Calculated properties

Crystal & Space group & Case & Method & Remark & Result \\
\hline
orthorhombic intermetallic Cu$_3$Al & Pmmn & freestanding 0.84-nm-thick (100)-oriented thin film, 4-layer slab (a shorter than b), T = 300 K, transport along [001] & r²SCAN & not checked against measurements & ballistic conductance per width 9.66 G₀/nm; ballistic conductance per cross-sectional area 0.893 ×10¹⁵ S/m²; ratio to the bulk's ballistic conductance per area 0.946; ratio to the bulk's conductivity (at the same constant relaxation time) 0.903 \\
a-In-Zn-O (cation ratio In:Zn = 5:1) & - & O atom (of a hydroxyl; neighbours Zn at 2.01 Å (which has 4 O), In at 2.08 Å (5 O), Zn at 2.30 Å (5 O); H at 1.000 Å; 1.0 Å from the defect) at interstitial H (charge -1; as a hydroxyl; nearest metals Zn at 2.5 Å, Zn at 2.6 Å, In at 2.7 Å, In at 2.7 Å and In at 2.8 Å) & HSE06 on r2SCAN geometries & such values missed their lab check; a learned potential made the glass; it may ionize in a larger cell; metals trap two of the electrons, and in HSE06 such forms are almost never as stable as charge +1 & quadrupole coupling C_Q of ¹⁷O -4.43 MHz; field-gradient asymmetry η 0.74 \\
a-Ga-Zn-O (cation ratio Ga:Zn = 5:1) & - & Ga atom (bonded to 5 O; to 4 O without the defect; 2.56 Å from the defect) at interstitial H (charge +1; as a hydroxyl; nearest metals Ga at 2.5 Å, Ga at 2.6 Å, Ga at 2.6 Å, Ga at 2.7 Å and Ga at 3.3 Å) & r²SCAN & not checked against measurements; a learned potential made the glass; includes a lasting rearrangement of the glass; without the cell's charged background, about 0.2 eV higher per unit of positive charge; with the core hole its sign may differ & initial-state Ga 1s binding-energy shift (relative to its element's mean in the defect-free film) -0.64 eV; initial-state Ga 1s binding-energy shift (relative to the same atom without the defect) -0.50 eV \\
orthorhombic Si$_2$CN$_4$ & Aea2 & La-on-Si substitution (LaSi) & DD-RSH-CAM & the carriers may be the host's own; this method missed its lab check on levels & zero phonon line (electron capture at charge 0) 5.33 eV; relaxation energy (electron capture at charge 0) 1.36 eV; mean phonon energy (electron capture at charge 0) 90 meV; classical barrier to nonradiative capture (electron capture at charge 0) 2.90 eV; emission peak if radiative (electron capture at charge 0) 3.97 eV; emission width at 300 K (electron capture at charge 0) 0.85 eV \\
the reaction CHCNH2* → CHCNH* + H* on Al/Cu-terminated η2-CuAl(001) (axes b < c < a) & - & - & rev-vdW-DF2 & not checked against measurements & reaction energy (each species adsorbed separately) 0.11 eV \\
amorphous In-Ga-Zn oxide (In:Ga:Zn = 1:1:2) & - & O atom (bonded to 2 In, 1 Ga and 1 Zn; 3.88 Å from the defect) at an O vacancy with one H 2.2 Å away (charge -1; as H on metal; the missing O was bonded to 2 Ga and 1 Zn; the metals nearest to the vacant site are Ga at 1.6 Å, Zn at 1.7 Å, Ga at 2.7 Å, Zn at 3.1 Å and Zn at 3.2 Å) & r²SCAN & such values missed their lab check; a learned potential made the glass; metals trap two of the electrons, and in HSE06 such forms are almost never as stable as charge +1; includes a lasting rearrangement of the glass & quadrupole coupling C_Q of ¹⁷O 3.04 MHz; field-gradient asymmetry η 0.55 \\
the reactant complex of the gas-phase silylation Hf(N(CH3)2)3Cp + SiH4 → Hf(N(CH3)2)2(SiH3)Cp + HN(CH3)2 & - & singlet & ωB97X-D3(BJ) & - & H-N distance (bond that the reaction forms) 2.74 Å; H-N Mayer bond order (bond that the reaction forms) 0.00 \\
In dangling bond with two As and one O back bonds near the interface between Al$_2$O$_3$ and In-terminated InAs(001) & - & 0.7 Å into the InAs from interface 2, the lower cation-terminated (001) face of InAs against Al2O3, total charge +1, reaction: In-H + H on an anion → bare In + H2 & HSE06 + transition-state theory with a kT/h prefactor & one path at one site in one model; not checked against measurements & log10 of the zero-point-corrected forward rate per second (at 125 °C) 4.4; log10 of the zero-point-corrected forward rate per second (at 400 °C) 8.1 \\
a-Ga-Zn-O (cation ratio Ga:Zn = 1:2) & - & Zn atom (bonded to 4 O at 1.90 to 2.08 Å), defect-free, melt-quenched sample 7 & r2SCAN with semicore states & such values missed their lab check; a learned potential made the glass; the sign means little, as η is near 1 & quadrupole coupling C_Q of ⁶⁷Zn -16.5 MHz \\
bare Al(111) slab & - & surface Al atom (bonded to 9 Al, and to C of the adsorbate; level with the adsorbate-free surface's top heavy atom) beside the adsorbed product of the step CCTBA → CO* + C11H10Co2O5* (CCTBA dissociates at its Co-C bond), areal coverage of 0.91 per square nanometer & r2SCAN ΔSCF on r2SCAN+rVV10 geometries & its lab check passed, but had no case like this; the product may have lower forms & core-level Al 2p3/2 binding energy (from the Fermi level, calibrated to one measured line) 72.91 eV; core-level Al 2p3/2 binding-energy shift (relative to the substrate's own line) 0.26 eV; initial-state part of the Al 2p3/2 shift (relative to the substrate's own line) 0.16 eV; final-state (screening) part of the Al 2p3/2 shift (relative to the substrate's own line) 0.10 eV \\
hexagonal tungsten carbide WC & P-6m2 & Cr diffusion via vacancies, on the W sublattice, in a pair with one W vacancy & PBEsol on r2SCAN geometries & - & magnetic moment of Cr (at the transition state) 0 μB \\
interstitial N atom beneath the Cu(110) surface & - & 1.8 nitrogen atoms per nm², in the most stable of the sites lying up to 2.15 Å under the surface & RPBE on rescaled rev-vdW-DF2 geometries & the same calculation in rev-vdW-DF2 missed its lab check on pure metals; a host atom moved far off its site & absorption energy (N taken from gaseous NH3 minus 3/2 H2, negative if exothermic) 2.81 eV; energy relative to N on the surface 0.58 eV \\
oxidative addition RhCl(CO)(g) + HF(g) → RhHClF(CO)(g) & - & - & ωB97X-D3(BJ) & - & reaction entropy at 298 K and 1 bar -127.1 J/(mol K); zero-point contribution to the reaction enthalpy 4.3 kJ/mol \\
beta-Si$_3$N$_4$ & - & Nb-on-Si substitution (NbSi), charge -1, spin 1, about Cs symmetry, nucleus: Si with 4 N at 1.67 to 1.73 Å, 3.18 Å from the atom with the most spin & DD-PBE0 on HSE06 geometries & the isotropic part lacks core polarization & isotropic ²⁹Si hyperfine coupling a -16.9 MHz; axial ²⁹Si hyperfine coupling b (A∥ = a + 2b) -1.18 MHz \\
hexagonal zirconium boride ZrB$_2$ & P6/mmm & Be diffusion via vacancies, on the Zr sublattice, in a pair with one Zr vacancy & PBEsol on r2SCAN geometries & not checked against measurements; may not be converged with the cell's size & solute-vacancy binding energy (positive if they attract) 0.03 eV \\
OH/H-terminated Si(100)-(2×1) (one of each per dimer, all OH on the same side of the dimer row) & - & O atom (in CH2O; bonded to C, and to Si of the surface) of reacted HCHO (inserted into a surface Si-Si bond), areal coverage of 0.85 per square nanometer & PBEsol ΔSCF on r2SCAN+rVV10 geometries & not checked against measurements; the surface is metastable, as it has a lower form; other products may be lower & core-level O 1s binding-energy shift (relative to O bonded to C in gaseous HCHO) -3.28 eV \\
gas-phase reaction Sn(CH$_3$O)$_2$(CH$_3$)$_2$ + CH$_3$OH → Sn(CH$_3$O)$_3$(CH$_3$) + CH$_4$ & - & - & transition-state theory with Eckart tunneling on ωB97M-V//ωB97X-D3(BJ) & this method missed its lab check on rates & log10 of the rate constant in cm³ molecule⁻¹ s⁻¹ (100 °C, high-pressure limit) -31.5; log10 of the rate constant in cm³ molecule⁻¹ s⁻¹ (200 °C, high-pressure limit) -28.1; log10 of the rate constant in cm³ molecule⁻¹ s⁻¹ (300 °C, high-pressure limit) -25.7; log10 of the rate constant in cm³ molecule⁻¹ s⁻¹ (400 °C, high-pressure limit) -24.0 \\
hafnium zirconium oxide HfZrO$_4$ & Pc & complex of a C-on-O substitution and a Ti-on-Hf substitution (CO–TiHf), polar orthorhombic phase, Hf and Zr in alternate (001) planes, charge +1, spin 1/2, on the O site with 2 Hf and 1 Zr at a mean 2.11 Å, about C1 symmetry, nucleus: O with 1 Ti at 1.96 Å, 2 Zr at 2.14 to 2.28 Å and 1 Hf at 2.26 Å, 2.65 Å from the atom with the most spin & HSE & this charge is never the stable one & isotropic ¹⁷O hyperfine coupling a -11.3 MHz; axial ¹⁷O hyperfine coupling b (A∥ = a + 2b) -4.03 MHz; quadrupole coupling eQVzz/h of ¹⁷O -0.91 MHz; field-gradient asymmetry η 0.61; net spin on the atom (in its Voronoi cell) 0.025 electrons; net s spin on the atom (in its PAW sphere) 0.001 electrons \\
hexagonal niobium silicide NbSi$_2$ & P6$_2$22 & Ca dissolved, element-rich limits at μ$_i$ = μ$_i$(pure element) or where a vacancy formation energy reaches zero, other compounds neglected & PBEsol on r2SCAN geometries & the same calculation in r2SCAN missed its lab check & equilibrium activation energy of diffusion by Si vacancies, from its most stable site (Nb-rich) 2.25 eV; equilibrium activation energy of diffusion by Si vacancies, from its most stable site (Si-rich) 5.71 eV \\
cubic cobalt silicide CoSi & P2$_1$3 & freestanding 0.62-nm-thick (110)-oriented thin film, 12 atomic layers, Si-terminated on both faces and cut 0.58 Å above the next Co/Si layer, with an ordered N adlayer of 3.7 atoms/nm² on the top face & r²SCAN & not checked against measurements; magnetic here, unlike the bulk, perhaps spuriously; the adsorbed layer is unstable against desorbing as molecules & adsorption energy per N atom (against ½ N2, negative if bound, without zero-point energy) 0.26 eV \\
sublimation 1/2 Al2(NHtBu)2(NMe2)4(s) → AlC8H22N3(g) & - & molecular crystal in the P21/c structure, primitive cell of 2 formula units & r2SCAN+rVV10//rev-vdW-DF2 & the same calculation in rev-vdW-DF2 missed its lab check on differences between like compounds & sublimation enthalpy at 298 K 195.7 kJ/mol \\
α-cristobalite SiO$_2$(101) at a hydroxyl coverage of 4.9 nm⁻² (one OH per silanol Si) & - & reaction Al-O-H* + SiH(NMe2)3 → Al-O-SiH(NMe2)2* + HNMe2 (next cycle's ligand exchange; following O-H* + AlMe3 → O-AlMe2* + CH4 and then O-AlMe2* + H2O → O-AlMe(OH)* + CH4 and then O-AlMe(OH)* + H2O → O-Al(OH)2* + CH4; the grafted Al is bonded to one O and one OH of the surface), A$_{cell}$ = 1.63 nm² & HSE06-D3(BJ)//r2SCAN+rVV10 & r2SCAN+rVV10 missed its lab check on barriers; the saddle covers only part of the step; the starting surface has a lower form & activation barrier (from the adsorbed state) 0.91 eV; transition-state energy (relative to the separated reactants) -0.21 eV; reverse barrier (from the adsorbed products) 1.15 eV; overall barrier (largest rise from any state to a later one, desorption included) 0.91 eV \\
(11-20) surface of 4H-SiC with H adsorbed on the remaining sites & - & reaction SiH2(g) + CH3* → CH2(SiH3)* (insertion in a surface bond) at a surface Si atom, a neighbouring C is H-terminated, 1.07 nm² supercell & r2SCAN+rVV10 & not checked against measurements & adsorption energy before reaction (negative if bound) -0.48 eV; reaction energy (from the separated reactants to the product) -2.77 eV \\
gaseous BCl2(SMe) & - & name: dichloro(methanethiolato)borane & binary-encounter-Bethe (BEB) theory on G0W0 levels//ωB97X-D3(BJ) & this method missed its lab check & peak total electron-impact ionization cross section 15.3 Å² \\